Simulation summary

According to transition-state theory on r2SCAN+rVV10, the reaction O-H* + HfCl4 → O-HfCl3* + HCl at a full inhibitor layer of butanethiol (bound by BuSH + OH* → C4H9S* + H2O; 3.8 per nm²), less one molecule per cell, on hydroxylated monoclinic HfO2(-111), with 2.3 terminal OH and 2.3 bridging OH per nm² (1.31 nm² cell, gas at 10 Pa) (remark: not checked against measurements; from a constrained structure, not a true saddle; with estimated vibrations) has a Arrhenius activation energy of the reaction from the adsorbed state (250 °C) of 0.69 eV, a log10 of the prefactor of the reaction from the adsorbed state in s⁻¹ (250 °C) of 13.1, a log10 of the rate constant of the reaction from the adsorbed state in s⁻¹ (250 °C) of 6.4, a log10 of the reverse rate constant in s⁻¹ (250 °C) of 12.7 and a log10 of the reaction probability per collision (250 °C) of 0.0.